## K4LiSn2N3 (space group I4/mmm, No. 139)
r2SCAN results
net magnetization: 0.0 Bohr magnetons per atom

## V3Mn20C6 (space group I4/mmm, No. 139)
r2SCAN results
remark: the magnetic order is undecided
net magnetization: 0.7 Bohr magnetons per atom

## Mg3NiSb (space group P4/nmm, No. 129)
r2SCAN+rVV10 results
net magnetization: 0.0 Bohr magnetons per atom

## Sm4EuNi3C (space group Cmcm, No. 63)
r2SCAN results
remark: 4f moments left out; the magnetic order is undecided
net magnetization: 0.9 Bohr magnetons per atom

## Sr2FeSi2O7 (space group P-421m, No. 113)
r2SCAN+U results
net magnetization: 0.0 Bohr magnetons per atom

## Zn2AuSbO6 (space group P42/mmc, No. 131)
r2SCAN+rVV10 results
net magnetization: 0.0 Bohr magnetons per atom

## Ga5Si (space group P2/m, No. 10)
r2SCAN results
net magnetization: 0.0 Bohr magnetons per atom

## Sr3RuIO9 (space group R-3, No. 148)
r2SCAN results
remark: the magnetic order is undecided
net magnetization: 0.0 Bohr magnetons per atom